{"formula": "Ni6ZnSn", "sg": "P-6m2", "case": "neutral antisite Zn on the Ni sublattice (Zn_Ni) (site 2 of 2), 24-atom cell", "xc": "r2SCAN meta-GGA", "remark": "doubtful", "electron spin polarization in an energy window around E_F [%]": -23.02, "cell spin magnetic moment [μ_B]": 2.287}
{"formula": "CdMn2Br6", "sg": "P-31m", "case": "free-standing 2D crystal, 1 layer", "xc": "DFT-LDA", "net magnetization [μB per atom]": 1.11}
{"formula": "ordered InGaTe1.5S1.5", "sg": "Cm", "xc": "r²SCAN+D3(BJ)", "crystal density [g/cc]": 5.220, "average nearest-neighbor distance [angstrom]": 2.486, "cell parameter a [angstrom]": 20.51, "lattice constant b [angstrom]": 3.977, "cell parameter along the c axis [angstrom]": 6.672, "conventional-cell β [°]": 97.50}
{"formula": "A15 Nb3Ge", "sg": "Pm-3n", "case": "Sc replacing Ge (Sc_Ge), 12.5% Sc", "xc": "r2SCAN meta-GGA", "cell parameter a [angstrom]": 5.167, "average distance from the impurity site to the 12 nearest atoms [angstrom]": 2.951, "ΔV_atom/V_atom [%]": 1.155}